DFT results

- Ru(CH2CHCHCH2)(CO)3(ads) → Ru(CH2CHCHCH)(CO)3(ads) + H(ads) on Ru(0001) at a CO precoverage of 7.5 nm⁻², surface cell area 1.59 nm²: harmonic transition-state theory on r²SCAN+rVV10//rev-vdW-DF2 (remark: the same calculation in rev-vdW-DF2 missed its lab check on clean surfaces' barriers; may be too fast, as any rise to the separated fragments isn't counted) 200 °C forward rate constant, log10(k/s⁻¹) 5.4, 300 °C forward rate constant, log10(k/s⁻¹) 6.9, 400 °C forward rate constant, log10(k/s⁻¹) 7.9, log10 γ (reaction probability per gas-phase collision with the surface, no blocking by the layer, 300 °C) 0.0
- Rh(CH2CHCH2)(CO)2* → Rh(CH2CHCH2)(CO)* + CO* on Rh(100): harmonic transition-state theory on RPBE//rev-vdW-DF2 (remark: it probably has a faster way to split) 200 °C forward rate constant, log10(k/s⁻¹) 12.9, 300 °C forward rate constant, log10(k/s⁻¹) 13.0, 400 °C forward rate constant, log10(k/s⁻¹) 13.1, log10 of the reverse rate coefficient in s⁻¹ per surface site at 300 °C, for unit coverages of the reacting species 9.8, log10 of the reaction probability per incident gas molecule at 300 °C 0.0
- the reaction Cu(cyclo[CCHCHCHCH])* → Cu* + cyclo[CCHCHCHCH]* on Al/Cu-terminated θ-CuAl2(101): harmonic transition-state theory on optB88-vdW//rev-vdW-DF2 (remark: the same calculation in rev-vdW-DF2 missed its lab check on barriers) 200 °C forward rate constant, log10(k/s⁻¹) 7.2, 300 °C forward rate constant, log10(k/s⁻¹) 8.2, 400 °C forward rate constant, log10(k/s⁻¹) 8.9, log10 of the reverse rate coefficient in s⁻¹ per surface site at 300 °C, for unit coverages of the reacting species 6.7
- the reaction Ir(EtCp)(chd)* → Ir(cyclo[C(CHCH3)CHCHCHCH])(chd)* + H* on Ir(211) precovered with 1.6 (EtCp) per nm², 1.82 nm² cell, chd: 1,3-cyclohexadiene: harmonic transition-state theory on optB88-vdW//rev-vdW-DF2 (remark: the same calculation in rev-vdW-DF2 missed its lab check on clean surfaces' barriers; an adsorbate's ring lies on the surface, and has nearly left its metal; may be too fast, as any rise to the separated fragments isn't counted) 200 °C forward rate constant, log10(k/s⁻¹) 3.4, 300 °C forward rate constant, log10(k/s⁻¹) 5.0, 400 °C forward rate constant, log10(k/s⁻¹) 6.1
- the reaction CH3CH(CH3)NH2* → CH3CH(CH3)NH* + H* on Al-terminated NiAl(100): harmonic transition-state theory on r²SCAN+rVV10//rev-vdW-DF2 (remark: the same calculation in rev-vdW-DF2 missed its lab check on barriers) 200 °C forward rate constant, log10(k/s⁻¹) 5.4, 300 °C forward rate constant, log10(k/s⁻¹) 6.7, 400 °C forward rate constant, log10(k/s⁻¹) 7.7, log10 of the reverse rate coefficient in s⁻¹ per surface site at 300 °C, for unit coverages of the reacting species -3.3, log10 of the reaction probability per incident gas molecule at 300 °C 0.0
- Ti(CH3)Cl3* + AlH2* -> Ti(CH3)Cl2* + AlH2Cl* on Al-terminated Al3Ti (110): harmonic transition-state theory on rev-vdW-DF2 (remark: this method missed its lab check on barriers) lg(k_f/s⁻¹) at 200 °C, site-normalised, unit coverages 8.8, lg(k_f/s⁻¹) at 300 °C, site-normalised, unit coverages 9.5, lg(k_f/s⁻¹) at 400 °C, site-normalised, unit coverages 10.0, log10 of the reverse rate coefficient in s⁻¹ per surface site at 300 °C, for unit coverages of the reacting species 10.0
- conversion of adsorbed AlH(CH3)2Cl and adsorbed RuCl3 into adsorbed Ru(CH3)Cl3 and adsorbed AlH(CH3)Cl on Al/Ru-terminated RuAl(110): harmonic transition-state theory on rev-vdW-DF2 (remark: this method missed its lab check on barriers; only an estimate, as no saddle converged) lg(k_f/s⁻¹) at 200 °C, site-normalised, unit coverages 9.9, lg(k_f/s⁻¹) at 300 °C, site-normalised, unit coverages 10.4, lg(k_f/s⁻¹) at 400 °C, site-normalised, unit coverages 10.8, log10 of the reverse rate coefficient in s⁻¹ per surface site at 300 °C, for unit coverages of the reacting species 0.4
- the reaction C2H2* → CHC* + H* on Ru/Si-terminated CsCl-type RuSi(110) precovered with 9.3 SiCl per nm², 0.97 nm² cell: harmonic transition-state theory on optB88-vdW//rev-vdW-DF2 (remark: the same calculation in rev-vdW-DF2 missed its lab check on clean surfaces' barriers; the surface itself rearranges; the layer rearranges into a lower form than its reference; the layer has a lower arrangement that the search missed) 200 °C forward rate constant, log10(k/s⁻¹) -3.6, 300 °C forward rate constant, log10(k/s⁻¹) -0.5, 400 °C forward rate constant, log10(k/s⁻¹) 1.6
- the reaction CH3OH* → CH3O* + H* on Mo(110) precovered with 7.1 CO per nm², 1.12 nm² cell: harmonic transition-state theory on optB88-vdW//rev-vdW-DF2 (remark: the same calculation in rev-vdW-DF2 missed its lab check on clean surfaces' barriers; the barrier may be too high, as the path starts above the reactants' lowest state) 200 °C forward rate constant, log10(k/s⁻¹) 9.1, 300 °C forward rate constant, log10(k/s⁻¹) 9.9, 400 °C forward rate constant, log10(k/s⁻¹) 10.4, log10 of the reverse rate coefficient in s⁻¹ per surface site at 300 °C, for unit coverages of the reacting species 0.0
- CC(O)CHC(CF)O* → CC(O)CHC(C)O* + F* step on the (001) face of Al/Cu-terminated η2-CuAl, indexed with b < c < a: harmonic transition-state theory on optB88-vdW//rev-vdW-DF2 (remark: the same calculation in rev-vdW-DF2 missed its lab check on barriers; the surface itself rearranges) 200 °C forward rate constant, log10(k/s⁻¹) 12.8, 300 °C forward rate constant, log10(k/s⁻¹) 12.9, 400 °C forward rate constant, log10(k/s⁻¹) 13.0, log10 of the reverse rate coefficient in s⁻¹ per surface site at 300 °C, for unit coverages of the reacting species -6.6
- splitting of chemisorbed W(C6H6) into a tungsten adatom and adsorbed C6H6 on W(110): harmonic transition-state theory on rev-vdW-DF2 (remark: this method missed its lab check on barriers; an adsorbate's ring lies on the surface, and has nearly left its metal) 200 °C forward rate constant, log10(k/s⁻¹) 8.0, 300 °C forward rate constant, log10(k/s⁻¹) 8.9, 400 °C forward rate constant, log10(k/s⁻¹) 9.5
- Al(N(CH3)2)2(ads) + ZrBr4(ads) → Al(N(CH3)2)2Br(ads) + ZrBr3(ads) on Al-terminated D0₂₃-ZrAl3(110): harmonic transition-state theory on optB88-vdW//rev-vdW-DF2 (remark: the same calculation in rev-vdW-DF2 missed its lab check on barriers) lg(k_f/s⁻¹) at 200 °C, site-normalised, unit coverages 6.7, lg(k_f/s⁻¹) at 300 °C, site-normalised, unit coverages 7.8, lg(k_f/s⁻¹) at 400 °C, site-normalised, unit coverages 8.5, log10 of the reverse rate coefficient in s⁻¹ per surface site at 300 °C, for unit coverages of the reacting species 10.5